DFT results

Within ωB97M-V/SMD//B3LYP-D4, the aqueous cleavage of the Ge-O bond of Ge(OH)3-OSiH3 (a cluster model of SiGe's oxide) by HF (no further explicit waters, etchant at 1 mol/L, associative path) (remark: this method missed its lab check) is found to have a relative electronic energy of the pre-reactive complex (separated reactants set to zero) of -29.1 kJ/mol, an E_el(TS1) − E_el(separated reactants) for Ge–F bond formation with H transfer of 25.4 kJ/mol, an E_el(INT1, adduct) − E_el(separated reactants) of -59.5 kJ/mol, an electronic energy of TS2 (H transfer) relative to the separated reactants of 29.4 kJ/mol, an electronic energy of the adduct intermediate IM2 with respect to the separated reactants of -40.4 kJ/mol and an electronic energy ΔE of the third TS (rupture of the Ge–O bond) measured from the isolated reactants of -33.5 kJ/mol.
Within r²SCAN+rVV10, the band of the bend of CH bonded to two C and two Ru (mixed with the bend of CH bonded to two C and Ru; the highest in wavenumber of 3 such; one mode per cell) at the reacting site after the step RuCp2 → C10H9Ru* + H* (RuCp2 dissociates at a C-H bond of a ring) on bare (0001)-oriented Ru (1.0 nm² cell) (remark: such values missed their lab check in r2SCAN+rVV10; the product may have lower forms) is found to have a harmonic normal-mode frequency of 1250 cm^-1 and a harmonic wavenumber ν̃ of the deuterated analogue (D instead of H) of 1076 cm^-1.
An O atom (bonded to 2 Ga and 1 Zn; 3.48 Å from the defect) at interstitial H (charge +1; as a hydroxyl; nearest metals Ga at 2.3 Å, Ga at 2.6 Å, In at 2.7 Å, Zn at 3.0 Å and Ga at 3.2 Å) in a-In–Ga–Zn–O with cation ratio In:Ga:Zn = 1:4:1 was studied in r2SCAN (remark: not checked against measurements; a learned potential made the glass; without the cell's charged background, about 0.2 eV higher per unit of positive charge; with the core hole its sign may differ), where its initial-state O 1s core-level binding energy shift relative to the O average in the defect-free film equals -0.34 eV and its change in the atom's initial-state O 1s binding energy on introducing the defect equals 0.04 eV.
Within rev-vdW-DF2, B migration (outward) at ScSi(010) (Sc termination) (axes c < a < b, 1.7 B atoms/nm², from its most stable site 2.15 to 4.3 Å deep to that up to 2.15 Å deep) (remark: not checked against measurements; run without spin, though it may be magnetic; the saddle leads to a state with a displaced host atom; not the effective barrier, as the route passes a lower minimum that would trap the atom) is found to have a saddle-point energy relative to the initial site, ZPE not included of 1.15 eV.
lithium- and titanium-codoped wurtzite GaN, with 2.08% and 4.17% of cation sites occupied, respectively (stress-free, one quasi-random Ga45Ti2LiN48 cell, uniform polarization reversal through the layered hexagonal structure) was studied in LDA (remark: not checked against measurements), where its ΔE_sw (switching barrier) equals 412.0 meV per formula unit, its energy difference between the reversed and initial states at fixed dopant positions equals -0.7 meV per formula unit and its half the switched polarization along c equals 135.6 μC/cm2.
a β-Ga2O3 film (C2/m phase, (-201) orientation, free-standing, 6 cation layers) (indexed on a 12.2 × 3.0 × 5.8 Å cell, 2×1 cell, with 1 × (O replaced by 2 Cl) on each face per 45 Å² cell) was studied in one-shot HSE06 on r²SCAN+rVV10 orbitals and geometries (remark: not checked against measurements), where its surface energy σ (mean of both faces, relative to the crystal and free HCl and H2O at 0 K) equals 0.35 J m-2, its energy relative to the bulk β (C2/m) phase and free HCl and H2O at 0 K equals 81.2 meV per cation, its E_sub per substitution of 2 Cl for one O on the pristine slab, using HCl and producing H2O (negative when energetically favoured) equals -1.674 eV and its ionization energy shift with respect to the bare film (referenced to the bulk band edge, average of both faces) equals 0.62 eV.
Within HSE06 on r²SCAN+rVV10 geometries, monoclinic (P21/c) Hf0.5Zr0.5O2 with Al on 3.12% of the cation sites, Sc on 3.12% of the cation sites and compensating vacancies on 1.56% of the O sites (stress-free, one quasi-random Hf15Zr15AlScO63 cell) (remark: not checked against measurements) is found to have a ΔE relative to the polar Pca2_1 phase of -61.0 meV per formula unit.
A defect pair of C at the O position and an O vacancy defect in monoclinic HfO2 (P21/c, #14) (on the O site with 4 Hf neighbours at a mean 2.20 Å and the O site with 3 Hf neighbours at a mean 2.08 Å, net spin 0 μB at charge +2 and 1 μB at charge +1, in a metastable form at charge +2) was studied in HSE06 (remark: one charge is never the lowest (negative U); a lower electronic state was found; the carrier changes its orbital on the way; one vibration describes it poorly; the host also self-traps holes; such barriers missed their lab check, and real ones can be far lower), where its classical thermal barrier for hole capture from the 1D configuration-coordinate model, starting charge state +1 equals 0.07 eV.
the aqueous equilibrium [Y(C2H5O7P2)(H2O)6] ⇌ [Y(C2H4O7P2)(H2O)4]⁻ + 2 H2O + H⁺ (ligand, in any protonation state: 1-hydroxyethane-1,1-diphosphonate) was studied in PBE0-D3(BJ)/SMD//B3LYP-D4 with no outer waters and a literature proton hydration energy (remark: the same calculation in ωB97M-V/SMD missed its lab check; the method's mean absolute error on like measurements is 4.1 log units), where its pKa value at 25 °C equals 7.8.
Within r²SCAN on HSE06 geometries, a defect pair of Cl at the O position and Y at the Zr position in monoclinic ZrO2 (P21/c, #14) (charge -1, spin 1/2, on the O site with 3 Zr at a mean 2.09 Å, about C1 symmetry, nucleus: Zr with 7 O at 2.06 to 2.29 Å, 3.11 Å from the atom with the most spin) (remark: hardly checked against measurements for such a metal; the orbital term is left out, and may be large; the isotropic part lacks core polarization; in a test radical the isotropic part was over 25% off the all-electron value) is found to have a Zr-91 spin-dipolar hyperfine constant A_dip (A∥ = A_iso + 2A_dip) of -6.69 MHz.
tetragonal (P42/nmc) HfO2 with Sc on 9.38% of the cation sites and V on 9.38% of the cation sites (stress-free, one quasi-random Hf26Sc3V3O64 cell) was studied in HSE06 (remark: the same calculation in r2SCAN+rVV10 missed its lab check; the tetragonal cell is distorted, and is tetragonal only on average; the cell is held, and may deform if free; linear only in small fields), where its direction-averaged clamped-strain static permittivity equals 38.7, its lowest principal low-frequency permittivity at constant strain, electronic plus ionic equals 20.8, its median principal value of the static relative permittivity tensor, constant strain equals 42.1 and its greatest principal value of the static relative permittivity tensor at zero strain change equals 53.2.
Within LDA, the antipolar Pbca phase of ZrO2 with Tb substituted on 12.5% of the cation sites and 3.12% of the O sites vacant for charge compensation (stress-free, one quasi-random Zr28Tb4O62 cell) (remark: not checked against measurements) is found to have a shortest edge length of the pseudo-cubic unit cell of 5.056 Å, an intermediate pseudocubic lattice constant of 5.098 Å and a longest cell edge in the pseudocubic setting of 5.192 Å.
Within r²SCAN-D4/SMD//B3LYP-D4, Si-Si bond cleavage in Si(SiH3)F2-SiH3 (a cluster model of silicon) by F⁻ in aqueous solution (1 further explicit water, etchant at 1 mol/L, associative path) (remark: this method missed its lab check; rough, as its top isn't a saddle; with so few waters the barrier may be far off) is found to have a Gibbs free energy barrier at 25 °C (largest rise from the reactants or any preceding minimum) of 64.8 kJ/mol and a decadic logarithm of the Eyring–Polanyi rate per bond in s⁻¹ at 25 °C with etchant at 1 mol dm⁻³ of 1.4.
the reaction NiCp2* → Ni(cyclo[CCHCHCHCH])(Cp)* + H* on Ni/Si-terminated NiSi(111) precovered with 3.9 I per nm² (1.54 nm² cell) was studied in harmonic transition-state theory on r²SCAN+rVV10//rev-vdW-DF2 (remark: the same calculation in rev-vdW-DF2 missed its lab check on clean surfaces' barriers; may be too fast, as any rise to the separated fragments isn't counted), where its log10 of the forward rate constant in s⁻¹ at 200 °C equals 6.7, its log10 of the forward rate constant in s⁻¹ at 300 °C equals 8.0 and its log10 of the forward rate constant in s⁻¹ at 400 °C equals 8.9.
A Ga atom (neighbours O at 1.85, 1.87 and 1.90 Å; nearest metal Zn at 2.78 Å; 1.83 Å from the defect) with the most spin in its sphere at an O vacancy holding one H (charge 0; as H on metal; the missing O was bonded to 1 In, 1 Ga and 1 Zn; nearest metals Zn at 1.7 Å, Ga at 1.8 Å, In at 2.3 Å, Zn at 3.4 Å and Zn at 3.5 Å) in a-In–Ga–Zn–O with cation ratio In:Ga:Zn = 5:1:6 was studied in HSE06 on r²SCAN geometries (remark: not checked against measurements; a learned potential made the glass; it may ionize in a larger cell; this method's Ga and In couplings were 30 to 70% too small in two measured radicals; the isotropic part lacks core polarization; this form is never the stable one in HSE06), where its a_iso for ⁶⁹Ga equals 1828 MHz, its principal hyperfine parameter A_ii(⁶⁹Ga), smallest by absolute value equals 1756 MHz, its ⁶⁹Ga hyperfine tensor eigenvalue of second-largest magnitude equals 1758 MHz and its principal ⁶⁹Ga HFCC (largest in magnitude) equals 1969 MHz.
Within RPBE on r²SCAN geometries, Sc at the Nb position in Nb4N3 (I4/mmm, #139) (the lowest of the inequivalent sites) (remark: not checked against measurements) is found to have a heat of solution of scandium (references: bulk Sc and bulk Nb) of -1.51 eV.
An Al atom (bonded to 4 O at 1.74 to 1.78 Å; 2.2 Å from the defect's centre; 0.1 Å into the amorphous InGa3Zn2O8 from the interface) at an O vacancy (charge 0; 0.2 Å into the amorphous InGa3Zn2O8 from the interface) in a stack of a-Al2O3 on a-InGa3Zn2O8 was studied in PBEsol ΔSCF on HSE06 geometries (remark: atoms' shifts narrowly missed their lab check; one small model of the interface; the frozen core made Al's shifts 12% off in test molecules; includes this model's interface dipole), where its ΔE_B(Al 2p) referenced to the average line position inside the a-Al2O3 layer without the defect equals -0.10 eV, its initial-state contribution to the Al 2p core-level shift relative to the mean line position inside defect-free amorphous Al2O3 equals 0.07 eV and its core-hole relaxation contribution to the Al 2p chemical shift vs. the defect-free a-Al2O3 interior average equals -0.17 eV.
The band of the symmetric N-H stretch of NH2 bonded to Si (2 modes per cell) at the reacting site after the step N-H* + HfCl4 → N-HfCl3* + HCl on NH2/NH-terminated β-Si3N4(10-10) (4.5 NH2 nm⁻², 4.5 NH nm⁻²) (1.3 nm² cell) was studied in rev-vdW-DF2 (remark: such values missed their lab check in r2SCAN+rVV10; the product may have lower forms), where its harmonic freq. (intensity-weighted avg.) equals 3410 cm^-1.
NO adsorbed on the hydroxylated bixbyite In2O3 (111) surface (3.4 bridging OH nm⁻²) (coverage 0.56 per nm², intact) was studied in r²SCAN+rVV10, where its surface deformation energy equals 0.05 eV, its adsorbate deformation energy equals 0.00 eV, its E_int between the deformed adsorbate and surface equals -0.47 eV, its nonlocal dispersion component of E_ads equals -0.13 eV, its ΔZPE of adsorption equals 0.04 eV and its highest normal-mode wavenumber of the adsorbate in the harmonic approximation equals 1869 cm^-1.
O-deficient site (V_O) with 2 F added, close to the a-Al2O3/a-InGaZn4O7 interface (0.2 Å into the amorphous Al2O3 from interface 1) was studied in HISS (remark: one site in one model; a metastable level in HSE06; involves a charge at which the stack's own anions bond to each other; the same calculation in HSE06 missed its lab check), where its defect level (+2/+1) above E_V of a-InGaZn4O7 equals 1.13 eV.
Within r2SCAN, Zn-doped 4H-SiC (P6₃mc, 3.0×10²¹ cm⁻³, 6.25% of Si sites substituted) (periodic array of neutral dopants, site beside 4 C (hexagonal), at the undoped r2SCAN lattice, site symmetry 3m, no spin-orbit coupling) (remark: not checked against measurements; another form is close in energy, and other methods may prefer it; its carriers are neither clearly free nor bound) is found to have a shift on doping of the fourth-lowest level into which the conduction band edge splits (minority spin) of 0.684 eV and a spectral weight of the fourth-lowest level into which the conduction band edge splits (minority spin) of 9 %.
The reaction W-O + H2O → W-OH + H-O of one molecule with one W-O bond in amorphous WO3 (at one 1.84 Å bond picked for a low product, with the attacked W bonded to 4 O, and the leaving O to 2 W at an angle of 122° to the bond) was studied in r²SCAN on r²SCAN+rVV10 geometries (remark: barely checked against measurements; a learned potential made the glass; other bonds change too; its cells are open ones, with large voids; probably about 0.2 eV too low, to judge by coupled cluster on molecules; the search is unsure in glasses with a metal), where its reaction barrier measured from the free molecule and the empty glass equals 0.06 eV and its energy barrier relative to the most stable pre-reaction complex at the bond equals 0.55 eV.
an α-In2Se3-type Al2SSe2 monolayer ordered S-Al-Se-Al-Se upward (relaxed from a polar start, fourfold metal below and sixfold above) was studied in r²SCAN+rVV10 (remark: not checked against measurements; another form is lower than the polar one), where its thickness t between the top and bottom planes of atoms equals 6.09 Å, its height of the central anion layer above the metals' mean position equals 0.349 Å, its out-of-plane 2D polarization (positive upward) equals -17.94 pC/m and its out-of-plane electrostatic potential difference Δφ, vacuum above minus below equals -2.026 V.
Within ωB97X-D3(BJ), the ligand redistribution SnHCl3(g) + SiH4(g) → SnH2Cl2(g) + SiH3Cl(g) is found to have a Δ‡S at 298 K and 1 bar (singlet PES, referenced to separated reactants) of -135.3 J/(mol K) and a zero-point energy of the singlet transition state relative to the separated reactants of 5.5 kJ/mol.
Within rev-vdW-DF2, SiF3(ads) → SiF2(ads) + F(ads) on HfSi(210) (Si termination, b < c < a setting) (remark: this method missed its lab check) is found to have an activation energy from the adsorbed reactant of 0.27 eV.
Within HSE06, Ta on a lattice site in Ge (charge +1, Ta relaxed off the site, like an interstitial beside a vacancy) (remark: from a small supercell, whose images affect the defect strongly) is found to have a Ta–Ge distance (10th nearest Ge among the neighbors of Ta and of its original site) of 4.44 Å and a Ta–Ge stretching force constant for the 10th nearest Ge among the neighbors of Ta and of its initial site of 0.2 eV/Å².
The band of the antisymmetric Ti-O stretch of O bonded to Mo and three Ti (one mode per cell) at the reacting site after the step O-H* + MoO2Cl2 → O-MoO2Cl* + HCl on TiN(111) capped by a complete O layer occupying the sites the next N layer would take, one O in three bearing H (0.9 nm² cell) was studied in r²SCAN+rVV10 (remark: not checked against measurements; an idealized termination; the product may have lower forms), where its IR intensity per cell with the field normal to the surface equals 1.7 km/mol.
A vacancy of Zr in ZrSiO4 (I41/amd) (net spin 1 μB at charge -1 and 0 μB at charge -2) was studied in DD-r²SCAN (remark: one charge is never the lowest (negative U); such values missed their lab check), where its structural relaxation energy of the q = -1 state from the atomic positions of the q = -2 state equals 1.45 eV, its dimensionless Huang–Rhys coupling constant S for the defect relaxing in charge state -1 from its charge -2 geometry equals 29, its effective harmonic phonon energy of the q = -1 potential energy curve in the -1/-2 configuration coordinate diagram equals 44 meV, its structural relaxation energy of the q = -2 state from the atomic positions of the q = -1 state equals 1.63 eV, its dimensionless Huang–Rhys coupling constant S for the defect relaxing in charge state -2 from its charge -1 geometry equals 28 and its effective harmonic phonon energy of the q = -2 potential energy curve in the -1/-2 configuration coordinate diagram equals 53 meV.
Within PBEsol, randomly distributed substitutional Ir on Ti sites in TiSi2 (Fddd, #70) (2.9 per 100 lattice sites, or 9% of the Ti sites) is found to have a DOS at E_F of 0.33 states/(eV atom).
Within HSE06 on r²SCAN geometries, an O atom (bonded to 2 Ga and 1 Zn; 3.13 Å from the defect) at an O vacancy (charge 0; the missing O was bonded to 2 Ga and 1 Zn; nearest metals Ga at 1.7 Å, Ga at 1.7 Å, Zn at 2.8 Å, Ga at 3.2 Å and Ga at 3.3 Å) in amorphous In-Ga-Zn oxide (In:Ga:Zn = 1:3:2) (remark: such values missed their lab check; a learned potential made the glass) is found to have an oxygen-17 quadrupolar coupling C_Q of 5.00 MHz.
the cleavage of the Si–Si bond in the Si cluster model SiF3-SiH(SiH3)2 by HF in water (3 further explicit waters, etchant at 1 mol/L, associative path) was studied in PBE0-D3(BJ)/SMD//B3LYP-D4 (remark: this method missed its lab check; no saddle was found, so a constrained structure stands in for it), where its free energy of TS3 with respect to the isolated reactants at 25 °C for Si–O bond formation with 2 hydrogen transfers equals 87.5 kJ/mol.
A Ga atom (bonded to 4 O at 1.82 to 1.86 Å) in In-Ga-O in the amorphous phase (In:Ga at. ratio 1:2) (defect-free, quenched sample 7) was studied in r²SCAN with semicore states (remark: such values missed their lab check; a learned potential made the glass), where its nuclear quadrupole coupling constant C_Q of ⁷¹Ga equals 13.4 MHz.